When the (11-20) surface of CaBe2As2 in P-3m1 (5.8 Å film) is calculated with r2SCAN, the E_vac − E_VBM is 4.4 eV. When the (111) CaF2-type nickel disilicide surface (6.2 Å thick) is calculated with SevenNet-0 (machine-learned potential), the surface energy is 0.8 J/m^2. We ran PBE on the (110) facet of orthorhombic tridymite (silicon(IV) oxide) in No. 20 (4.4 Å thick) and found that its E_vac − E_VBM is 8.3 eV. In the lab, SiO2 (amorphous) shows an ionisation energy of 9.4 eV. We ran PBEsol on the (11-20) AgInNi surface in No. 156 (6.6 Å thick) and found that its surface energy is 1.0 J/m^2. When HfNbS6Zr in No. 8 is calculated with PBE, the electronic density of states near the Fermi level (within about 0.2 eV) is 0.334 states/eV per atom. When AlBNAs in P-6m2 is calculated with MACE-MPA-0+D3(BJ) (machine-learned potential) (remark: doubtful: it relaxed to a cell whose proportions differ from the given one's by over 8%), the V/N is 14 Å³/atom. When Cl substituting for P in LiFeP in P4/nmm (1 in 8) is calculated with PBEsol, the cell parameter a is 3.658 Å, the lattice parameter c is 5.780 Å, the average distance from the impurity site to the 4 nearest atoms is 2.147 Å and the relative change in volume per atom is -0.220 %. We ran PBEsol on a niobium substitutional on hafnium (NbHf) (site 1 of 3) in Hf3MoN4 in No. 31 (x_Nb = 16.7%) and found that its electronic density of states near the Fermi level (within about 0.4 eV) is 0.351 states/eV per atom. We ran PBE on Hf4O20S3Te in No. 6 and found that its density ρ is 4.530 g/cc, its mean distance to the closest neighbouring atom is 1.668 Å, its cell parameter a is 6.988 Å, its b-axis length is 5.659 Å, its lattice parameter c is 11.66 Å and its interaxial angle β in the conventional cell is 91.47 °. We ran PBE on the (001) Al12Ta surface in No. 204 (7.7 Å thick) and found that its surface energy is 1.0 J/m^2. When a manganese substitutional on scandium (MnSc) in a sheet of BiSb2ScSe6 (sublattice concentration 1/4) is calculated with r2SCAN, the ΔE_sub is 3.3 eV. When the (10-10) alpha-ditantalum carbide surface in No. 164 (10.7 Å thick) is calculated with LDA, the electronic density of states near the Fermi level (within about 0.2 eV) is 0.646 states/eV per atom. When the (10-10) NaNbS2 surface in No. 194 (5.9 Å thick) is calculated with MACE-MPA-0 (machine-learned potential), the surface energy is 1.0 J/m^2. We ran SCAN on the (10-11) β-quartz-type beryllium difluoride surface (13.3 Å thick) (remark: doubtful: it includes the strain energy of another functional's geometry) and found that its surface energy is 0.7 J/m^2. When the (100) surface of GaAlN2 in Pmn21 (6.3 Å film) is calculated with HSE06@PBE, the E_vac − E_VBM is 6.7 eV. When a (110) thin film of zinc monoselenide (thickness of about 12 Å, with substitution of the outermost Se by S) is calculated with WC, the electron affinity (EA) is 4.1 eV. We ran PBEsol on neutral antisite titanium on the strontium sublattice (TiSr) in CaO6SrTi2 in No. 121 (simulation box of 40 atoms) (remark: doubtful: the moment doesn't fit the electron count, so bands are partly filled on this k-mesh) and found that its net spin magnetization integrated over the cell is 1.45 μB and its largest single-site spin moment (m_max) is 0.794 μB. We ran SevenNet-l3i5 (machine-learned potential) on the (11-20) B2NP surface in No. 160 (7.2 Å thick) and found that its surface energy is 0.1 J/m^2. We ran r2SCAN on a neutral magnesium-site vacancy (VMg) (site 1 of 3) in MgO2Zn in No. 156 (simulation box of 36 atoms) (remark: doubtful: the moment doesn't fit the electron count, so bands are partly filled on this k-mesh) and found that its net spin magnetization integrated over the cell is 1.75 μB and its largest single-site spin moment (m_max) is 0.386 μB. When Al3Sn in No. 139 is calculated with revPBE+SOC, the theoretical band gap is 0.0 eV. We ran PBE on barium indium tantalate in No. 123 and found that its V/N is 15 Å³/atom. We ran PBE+rVV10L on rocksalt titanium(III) nitride (remark: doubtful: it includes the strain energy of another functional's geometry) and found that its formation energy from the elements is -1.8 eV atom⁻¹. When TiN (Fm-3m) is measured, the formation enthalpy is -336.4 kJ/mol (cubic, 298 K). When a sheet of 2H-SnS2 in P-3m1 (2 layers) is calculated with B3LYP, the theoretical band gap is 2.7 eV. Measurements on SnS2 (P-3m1) find a band gap of 2.27 eV (monolayer). We ran r2SCAN+rVV10 on the (110) CoHfSi surface in No. 216 (4.1 Å thick) and found that its theoretical band gap is 0.0 eV.